At the HSE06 at r2SCAN's lattice level, C incorporated on the O sublattice next to Si incorporated on the Al sublattice (C_O–Si_Al) in sapphire (Al2O3) (charge -3, C1 symmetry, local vibrational mode: the 2nd highest of 2) (remark: its lab check passed, but had no case like this) shows an ω_harm of 961 cm-1.
According to LAK + Boltzmann transport with a constant mean free path, hcp Ca (r2SCAN structure) (remark: the same calculation in r2SCAN missed its lab check; the mean Hall coefficient's sign depends on the scattering that is assumed) has an ordinary Hall effect (OHE) coefficient in a weak a-axis magnetic field at 295 K (negative for electrons) of -0.316 ×10⁻¹⁰ m³/C, an ordinary weak-field Hall coefficient at 295 K with the field along the c axis (negative for electron-like carriers) of -0.397 ×10⁻¹⁰ m³/C and a low-field ordinary Hall constant at 295 K, averaged over field directions (positive if hole-like) of -0.343 ×10⁻¹⁰ m³/C.
According to r2SCAN-D4//ωB97X-D3(BJ), the gas-phase dissociative electron attachment e⁻ + Ta(O)H(OiPr)2 → Ta(O)H(OiPr)⁻ + OiPr (remark: not checked against measurements) has a thermodynamic threshold energy at 0 K of 4.33 eV.
According to r2SCAN+rVV10, CaTiO3 perovskite (2 Y_Ti + 1 O vacancy per 8 f.u.) (lowest arrangement found, stress-free, space group P1, pseudocubic axes a ≤ b ≤ c) (remark: not checked against measurements) has a lattice parameter along the a axis of 3.861 angstrom, a cell parameter along the b axis of 3.878 angstrom, a lattice parameter c of 4.009 angstrom, a V_cell/Z of 60.02 Å^3, an average inter-octahedral bond angle at the shared anions of 147.4 degrees and a largest cell-angle deviation Δθ_max from 90° of 0.5 degrees.
According to r2SCAN+rVV10, OH on bare wurtzite-structured ZnO(10-10) (coverage 0.75 per nm², intact) (remark: a self-trapped state could be lower; the gap nearly closes, so it's sensitive to the cell and method) has a minimum O-Zn distance between adsorbate O and surface Zn of 1.99 angstrom and a largest Δr(O–H) upon adsorption of -0.012 angstrom.
At the r2SCAN+rVV10 level, vacancy-compensated Y-doped Pca2₁ ZrO2, Y on 6.25% of cation sites and vacancies on 1.56% of O sites ((001) film at -3% biaxial strain, one quasi-random Zr30Y2O63 cell, uniform polarization reversal with the polar and spacer layers swapping roles) (remark: not checked against measurements) shows an activation barrier for ferroelectric switching of 39.7 meV per formula unit, an E_reversed − E_initial (dopants fixed in place) of 24.8 meV per formula unit and a spontaneous polarization P_s (half the switched charge along c) of 56.2 μC cm⁻².
According to HSE06 hybrid DFT, F on C's site next to N on C's site in 4H-SiC in P63mc (in its lowest form at each charge) (remark: not checked against measurements) has a lowest principal value of the force dipole tensor at defect charge q = 0 (positive when it dilates the crystal) of -9.4 eV, an intermediate eigenvalue of the elastic dipole tensor in charge state 0 (positive for lattice expansion) of 5.8 eV and a largest principal value of the elastic dipole tensor in charge state 0 (positive for lattice expansion) of 26.3 eV.
At the r2SCAN+rVV10 level, a free-standing (100) film of 4 cation layers cut from body-centred tetragonal (P42/mnm) AlN (indexed on a 5.3 × 5.3 × 3.1 Å cell, bare) (remark: not checked against measurements) shows a surface stress f_xx (x along the 3.10 Å cell edge, tensile > 0) of -2.71 N/m, a transverse surface stress (90° to the 3.10 Å cell axis, tensile > 0) of -3.08 N/m and a magnitude of the surface stress f_xy (x along the 3.10 Å cell edge) of 0.00 N/m.
At the DFT (PBEsol) level, zinc blende GaN with Zn on 4.17% of the cation sites and Nb on 2.08% of the cation sites (stress-free, one quasi-random Ga45Zn2NbN48 cell) (remark: not checked against measurements) shows an energy relative to the wurtzite phase of 20.4 meV per formula unit.
According to r2SCAN + Kubo-Greenwood on PBEsol geometries, randomly placed Lu vacancies in lutetium silicide LuSi in Cmcm (6.2 per 100 lattice sites, or 12% of the Lu sites, atoms at rest, averaged over directions) (remark: not checked against measurements) has a residual electrical resistivity of 129 uOhm cm and a ratio of residual resistivity ρ_0 to defect content of 21 μΩ cm per % of sites.
According to r2SCAN+rVV10, the etch step F2(g) → 2 F (each on 1 Si) (F2 breaking its F-F bond) on buckled-dimer p(2×2) phase of the pristine Si(100) surface (1.18 nm² cell) has a change in the slab's outward dipole per simulation cell from the unreacted surface to the products before desorption of -0.15 e Å.
According to ωB97M-V//ωB97X-D3(BJ), the gas-phase EI fragmentation pathway ZrCl(OH)3 + e⁻ → [ZrCl(OH)2]⁺ + OH + 2e⁻ (remark: not checked against measurements) has a thermodynamic threshold energy at 0 K of 12.25 eV.
According to DD-r2SCAN, Ti incorporated on the Hf sublattice (Ti_Hf) in ferroelectric orthorhombic HfO2 (net spin 2 μB at charge +2 and 1 μB at charge +1) (remark: the same atoms are lower as another defect; such values missed their lab check) has a vertical photoluminescence energy for electron capture at charge +2 of 4.63 eV and a vertical photoionization energy for hole emission from charge state +2 of 2.25 eV.
According to HSE06 hybrid DFT, N substituting for Se in free-standing monolayer 2H-MoSe2 (remark: such sites, shapes and spins missed their lab check) has a M_tot (spin only, q = -1) of 0.0 Bohr magnetons, a nearest-neighbour N–Mo distance in charge state -1 of 1.99 angstrom and a Bader charge of the N atom in charge state -1 of -1.21 e.
At the transition-state theory with Eckart tunneling on ωB97M-V//ωB97X-D3(BJ) level, the gas-phase reaction CH3CH2OH + Si(NH2)4 → NH3 + Si(NH2)3(OCH2CH3) (second reactant: a molecular model of an amino group; surface modeled: silicon nitride) (remark: not checked against measurements) shows a log10 of the per-collision reaction probability at 100 °C in the high-pressure limit of -14.4, a log10 of the per-collision reaction probability at 200 °C in the high-pressure limit of -12.6, a log10 of the per-collision reaction probability at 300 °C in the high-pressure limit of -11.4 and a log10 of the per-collision reaction probability at 400 °C in the high-pressure limit of -10.5.
According to scalar-relativistic r2SCAN, the krypton–strontium neutral-atom pair in isolation (lowest electronic state found, head-on collision, by centre-of-mass energy) (remark: not checked against measurements) has an apsis of the collision at 1 eV of 2.606 angstrom, an apsis of the collision at 3 eV of 2.254 angstrom, an apsis of the collision at 10 eV of 1.888 angstrom, an apsis of the collision at 30 eV of 1.552 angstrom, an apsis of the collision at 100 eV of 1.188 angstrom and an apsis of the collision at 300 eV of 0.889 angstrom.
At the r2SCAN+rVV10 level, the band of the twist of CH2 bonded to C and Si (mixed with the rock of CH3 bonded to C; the higher in wavenumber of 2 such; one mode per cell) at the reacting site after the step O-H* + Si(nPr)Cl3 → O-Si(nPr)Cl2* + HCl on amorphous SiO2 with 4.1 OH per nm² (1.5 nm² cell) (remark: one small patch, and a learned potential made the glass; the product may have lower forms) shows a contribution of the assigned motion to the band of 36 %.
According to PBEsol + Boltzmann transport with a constant mean free path, La7Ni3 in P63mc (r2SCAN structure) (remark: the same calculation in r2SCAN missed its lab check) has an ordinary Hall effect (OHE) coefficient in a weak a-axis magnetic field at 295 K (negative for electrons) of 1.15 ×10⁻¹⁰ m³/C, an ordinary weak-field Hall coefficient at 295 K with the field along the c axis (negative for electron-like carriers) of -13.0 ×10⁻¹⁰ m³/C and a low-field ordinary Hall constant at 295 K, averaged over field directions (positive if hole-like) of -3.55 ×10⁻¹⁰ m³/C.
According to r2SCAN-D4//ωB97X-D3(BJ), the gas-phase dissociative ionization e⁻ + MgCl(OMe) → MgCl + OCH3⁺ (rearranged) + 2 e⁻ (remark: not checked against measurements) has a thermodynamic threshold energy at 0 K of 11.20 eV.
According to PBEsol ΔSCF on HSE06 geometries, a Hf atom (bonded to 7 O at 1.92 to 2.53 Å; 3.5 Å into the amorphous HfO2 from the interface) in a stack of HfO2/In-terminated InAs(001) (remark: atoms' shifts narrowly missed their lab check; one small model of the interface; the frozen core made Hf's shifts 21% too large in test molecules) has a Hf 4f chemical shift from the average binding energy in the bulk-like region of the amorphous HfO2 of -0.13 eV, a Hf 4f binding-energy shift in the initial-state approximation, referenced to the mean line inside the amorphous HfO2 layer of -0.16 eV and a screening contribution to the Hf 4f binding energy shift relative to the average in the amorphous HfO2 interior of 0.03 eV.
According to DD-PBE0, a single H2O inserted into amorphous In-Ga-Zn oxide (10:1:1 cation ratio) as an intact molecule or an OH pair (at a site beside a void where it rests at charge 0 as two hydroxyls, with O bonded to In at 2.12 Å, In at 2.14 Å, and O bonded to In at 2.12 Å, In at 2.18 Å, Fermi level at the conduction band minimum, against water vapour) (remark: a learned potential made the glass; not checked against measurements, and a related check on crystals missed; without dispersion; one site in one model) has a ΔE_f (charge 0) of -1.23 eV.
At the RPBE//rev-vdW-DF2 level, Ru(chd) adsorbed on Ru(0001) precovered with 1.9 C6H6 per nm² (1.59 nm² cell, chd: 1,3-cyclohexadiene) (remark: the same calculation in rev-vdW-DF2 missed its lab check on clean surfaces; the clean surface's cell may differ in width) shows a change in adsorption energy relative to the clean surface (positive = weaker binding) of 0.92 eV.
At the B2GP-PLYP-D3(BJ)//ωB97X-D3(BJ) level, the gas-phase ion-pair formation e⁻ + CH2C≡CH → C2H⁻ + CH2⁺ + e⁻ (parent molecule: propargyl radical) (remark: not checked against measurements) shows a thermodynamic threshold energy at 0 K of 13.55 eV.
At the scalar-relativistic PBE0 level, an isolated pair of neutral Ni and Br atoms (lowest electronic state found, relative to the separate atoms) (remark: not checked against measurements) shows an interaction energy at a separation of 0.25 Å of 10012.8 eV, an interaction energy at a separation of 0.3 Å of 6616.9 eV, an interaction energy at a separation of 0.35 Å of 4380.4 eV, an interaction energy at a separation of 0.4 Å of 2994.1 eV, an interaction energy at a separation of 0.45 Å of 2131.4 eV and an interaction energy at a separation of 0.5 Å of 1561.7 eV.